[r²SCAN+rVV10] a 2-atom Ir cluster on Ta(110), unreacted with the surface (remark: this method missed its lab check): energy of the heaped or upright form less the flat-lying form = 5.19 eV
[DFT (LDA)] wurtzite ZnO with 25% Na and 25% Ga on the cation sublattice, zero pressure, single Zn24Na12Ga12O48 SQS realization, uniform (no nucleation or domain walls) switching through the layered hexagonal structure (remark: not checked against measurements): switching barrier = 52.8 meV per formula unit, energy of the reversed state relative to the start, with the dopants left in place = -3.4 meV per formula unit, spontaneous polarization (half the charge switched along c) = 80.8 μC/cm²
[DLPNO-CCSD(T)/CBS//B3LYP-D4 plus ωB97M-V/SMD solvation with no outer waters] formation of [SnF(OH)5]²⁻ from [Sn(OH)6]²⁻ and HF in aqueous solution with release of H2O (remark: not checked against measurements, and ωB97M-V/SMD's mean absolute error on binding constants is 8.1 log units): log10 of the equilibrium constant at 25 °C = 10.7
[HSE06 on r²SCAN+rVV10 geometries] calcium-doped Hf0.5Zr0.5O2 in the polar Pca2_1 phase, Ca on 3.12% of cation sites with compensating V_O on 1.56% of O sites, -2% biaxially strained (111) film, disorder represented by a single Zr16Hf15CaO63 SQS, concerted polarization flip via Pbcm as the oxygens pass between cations from one side of their plane to the other (remark: not checked against measurements): switching barrier = 164.0 meV per formula unit
[DFT-r2SCAN] hexagonal Zr (space group P63/mmc, hexagonal), Ir_Zr at the (0001) I2 stacking fault (remark: this method missed its lab check; the reference site may not be converged; a lower structure may be missing): change in the fault energy per 1% of sites (estimated for a dilute random solution) = -23.0 mJ/m²
[DFT-r2SCAN] Σ11 (7 7 10)/(1 1 14)[1-10] asymmetric tilt grain boundary in bcc W: shortest W-W distance = 2.49 Å
[HSE06-D3(BJ)//r²SCAN+rVV10] Ge(110) with a single hydrogen atom chemisorbed on each first-layer germanium atom, etch step (*Ge)(*GeH)2GeF + HF(g) → (*Ge)(*GeH)GeF2 + *GeH2 (HF breaking the Ge-Ge chain bond), in-plane cell area of 1.36 nm² (remark: its k-points omit Γ, so the gap may be too wide): calculated gap of the thin slab with its surface states (before the step) = 2.48 eV, highest occupied level of the slab (before the step, relative to vacuum) = -5.36 eV, lowest unoccupied level of the slab (before the step, relative to vacuum) = -2.88 eV, calculated gap of the thin slab with its surface states (at the transition state) = 2.18 eV, calculated gap of the thin slab with its surface states (with the products adsorbed) = 2.41 eV
[r²SCAN-D4//PBE0-D3(BJ)] gaseous Fe(hfac)2, hfac: hexafluoroacetylacetonato: energy of the triplet relative to the quintet = 47.2 kJ/mol
[r²SCAN with HSE06 band edges + a polaron self-interaction correction] cubic Y2O3 (space group Ia-3), Zn on Y's site, on the 24d site with 6 O neighbours at a mean 2.28 Å (remark: this method missed its lab check on levels): zero phonon line (electron capture at charge 0) = 4.23 eV, relaxation energy (electron capture at charge 0) = 1.06 eV, mean phonon energy (electron capture at charge 0) = 49 meV, lower bound on the Huang Rhys factor (electron capture at charge 0) = 21.9, classical barrier to nonradiative capture (electron capture at charge 0) = 2.35 eV, emission width at 300 K (electron capture at charge 0) = 0.62 eV
[transition-state theory on RPBE//r²SCAN+rVV10] hydroxylated (0001) slab of hexagonal La2O3 bearing 10.0 OH per square nanometer of surface, reaction O-H* + O-Hf(NMe2)3* → (O)2Hf(NMe2)2* + HNMe2 (later ligand exchange; following O-H* + Hf(NMe2)4 → O-Hf(NMe2)3* + HNMe2; the grafted Hf is bonded to one O and two OH of the surface), surface supercell of 1.20 nm² (remark: r2SCAN+rVV10 missed its lab check on barriers): log10 of the rate constant of crossing the barrier in s⁻¹ (100 °C) = 11.5, log10 of the rate constant of crossing the barrier in s⁻¹ (200 °C) = 11.8, log10 of the rate constant of crossing the barrier in s⁻¹ (300 °C) = 11.9, log10 of the rate constant of crossing the barrier in s⁻¹ (400 °C) = 12.0
[HSE06 on r²SCAN geometries] amorphous InGaZnO4 of low density (4.75 g/cm³), In atom (bonded to 6 O; 2.03 Å from the defect) at an O vacancy (charge +2; the missing O was bonded to 3 In and 1 Ga; nearest metals In at 2.0 Å, Ga at 2.2 Å, In at 2.4 Å, In at 2.8 Å and Zn at 3.5 Å) (remark: such values missed their lab check, which had only other elements; a learned potential made the glass): quadrupole coupling C_Q of ¹¹⁵In = 336 MHz
[r²SCAN+rVV10] Si4O5N2 with an amorphous structure, one CH4 molecule, one amorphous cell, at its Si6N1O5 ring bottleneck, nearest atom 2.07 Å from the center in the gas-free matrix, minimum penetrant–matrix distance H–O 1.82 Å (remark: a learned potential made the glass): length of the hop over the barrier = 4.8 Å, largest net move of an atom of the glass in the hop over the barrier = 0.4 Å, barrier of that single hop from its shallower side (at coarser settings) = 2.41 eV, barrier of that single hop from its deeper side (at coarser settings) = 3.27 eV